decomposition of surface-bound SiH₃Cl to surface-bound SiH₃ and Cl on Si-terminated CoSi₂(111) bearing an EtCp precoverage of 3.4 per nm², cell cross-section 1.49 nm^2 | r2SCAN+rVV10//rev-vdW-DF2 (remark: the same calculation in rev-vdW-DF2 missed its lab check on clean surfaces' barriers; the layer rearranges into a lower form than its reference; the surface itself rearranges; the layer has a lower arrangement that the search missed; no saddle, and the path may rise further) | energy of the highest point on the proposed reaction path with respect to the isolated adsorbed products: 2.26 eV
aqueous-phase deprotonation reaction [Cr(H₃SiO₄)(H₂O)₅]²⁺ → [Cr(H₃SiO₄)(OH)(H₂O)₄]⁺ + H⁺, ligand, in any protonation state: silicate | PBE0-D3(BJ)/SMD//B3LYP-D4 with 12 explicit outer waters (remark: the same calculation in ωB97M-V/SMD missed its lab check; the method's mean absolute error on like measurements is 2.2 log units) | pKa (25 °C): 0.1
amorphous SiO₂ bearing 4.1 OH groups per square nanometer, C atom (in C3H9HfNO; bonded to 3 H and N) of the adsorbed product of the step (O)2Hf(NEtMe)2* + H2O → (O)2Hf(NEtMe)(OH)* + HNEtMe (earlier: Hf(NEtMe)4 binds at O-H and loses NEtMe as HNEtMe, then the grafted group loses NEtMe as HNEtMe to another O-H), adsorption density 0.69 nm⁻² | r2SCAN ΔSCF on r2SCAN+rVV10 geometries (remark: not checked against measurements; one small patch, and a learned potential made the glass; the surface is metastable, as it has a lower form; the product may have lower forms) | core-level C 1s binding-energy shift relative to C bonded to 3 H and N in gaseous Hf(NEtMe)4, a mean over 4 such atoms: 0.16 eV | initial-state part of the C 1s shift relative to C bonded to 3 H and N in gaseous Hf(NEtMe)4, a mean over 4 such atoms: 0.59 eV | final-state (screening) contribution to the C 1s core-level shift relative to C bonded to 3 H and N in gaseous Hf(NEtMe)4, a mean over 4 such atoms: -0.43 eV
non-crystalline In-Zn oxide of metal composition In:Zn = 5:1, Zn atom (bonded to 4 O at 1.92 to 2.07 Å), quenched structure 6, no defects | r2SCAN (remark: such values missed their lab check; a learned potential made the glass) | electric quadrupole interaction constant C_Q(⁶⁷Zn): -22.7 MHz | quadrupolar asymmetry parameter ηQ: 0.57
polar o-phase (Pca21) ZrO₂ (001) film with 6 layers of metal ions and vacuum on both sides, polar axis ∥ c, per 1×2 cell of 53 Å²: 2 OH⁻ on the positive face, 2 H⁺ on the negative face, 1 Zn-for-Zr substitutions, 1 O vacancy, with Zn in the surface cation layer at the negative end of the polarization | r2SCAN on r2SCAN+rVV10 geometries (remark: the same calculation in r2SCAN+rVV10 missed its lab check; the doped film is only metastable with the dopants in the middle; includes a rearrangement of a face with the dopants in the middle) | Zn segregation energy relative to the central layer of the film, negative for favorable segregation: -0.739 eV per Zn
rutile SnO₂, Nb_Sn-Va_Sn complex, energetically preferred configuration in each charge state | DD-r2SCAN (remark: the supercell may bias an open shell's anisotropy; not checked against measurements) | dE_f/dε_∥ ((001) biaxial strain, tension positive, charge state -2, EF = E_VBM): -200 meV/% | lowest slope of formation energy vs. tensile strain among defect orientations, uniaxial stress along [100], charge -2, Fermi level at the valence band maximum: -49 meV/% | max. dE_f/dε over orientations (uniaxial stress ∥ [100], tensile ε > 0, q = -2, EF = E_VBM): -31 meV/%
bare W(110) surface, band of the antisymmetric Mo-C stretch of C bonded to Mo and O (mixed with the skeletal bend at C bonded to Mo and O; 2 modes per cell) at the reacting site after the step Mo(CO)6 → Mo(CO)5* + CO*, supercell cross-section 1.1 nm² | r2SCAN+rVV10 (remark: not checked against measurements; the product may have lower forms) | infrared band strength per cell for out-of-plane polarisation: 1.3 km/mol
SiH4 adsorbed on Si-terminated TaSi2(10-12) precovered with 9.2 Cl per nm², 1.53 nm² cell | rev-vdW-DF2 (remark: this method missed its lab check on clean surfaces; the surface itself rearranges; an adsorbed state may be short-lived; the layer has a lower arrangement that the search missed; may include a further rebuilding of the surface; the layer is metastable; the clean surface was searched harder than the layer; it binds differently on the clean surface) | adsorption energy difference from the bare surface (positive if weaker): 0.61 eV
the reaction HCHO* → HCO* + H* on Mo(110) precovered with 12.5 CO per nm², 1.12 nm² cell | optB88-vdW//rev-vdW-DF2 (remark: the same calculation in rev-vdW-DF2 missed its lab check on clean surfaces' barriers; the barrier may be too high, as the path starts above the reactants' lowest state; any barrier to entering the layer is left out) | transition-state level on the energy profile, with the gas-phase reactant as zero: -0.14 eV
monoclinic HfO2 (space group P21/c), Si on Hf's site next to W on Hf's site, net spin 0 μB at charge +2 and 1 μB at charge +1 | HISS (remark: such values missed their lab check) | vertical transition energy for radiative electron capture, initial charge state +2: 2.04 eV | optical ionization energy (vertical) for electron detrapping from charge +1: 4.04 eV
non-crystalline Ga-Zn oxide of metal composition Ga:Zn = 5:1, O atom (bonded to 3 Ga; 2.92 Å from the defect) at interstitial H (charge -1; as H on metal; nearest metals Ga at 1.5 Å, Zn at 2.1 Å, Ga at 2.5 Å, Ga at 2.8 Å and Ga at 2.9 Å) | r2SCAN (remark: not checked against measurements; a learned potential made the glass; usually not the lowest form at this charge; without the cell's charged background, about 0.2 eV higher per unit of positive charge; with the core hole its sign may differ) | initial-state chemical shift of the O 1s binding energy from its mean in the defect-free film: 0.07 eV | O 1s BE shift (initial state only, same atom, defective minus pristine): 0.25 eV
wurtzite GaN, Al_Ga-Mn_Ga complex, charge 0, spin 2, about Cs symmetry, nucleus: Al with 4 N at 1.87 to 1.90 Å, part of the defect, 3.2 Å from the atom with the most spin | PBEsol on HSE06 geometries (remark: the isotropic part lacks core polarization) | isotropic component of the aluminum-27 hyperfine interaction: 3.96 MHz | axial part b of the aluminum-27 hyperfine interaction (A∥ = A_iso + 2b): 0.57 MHz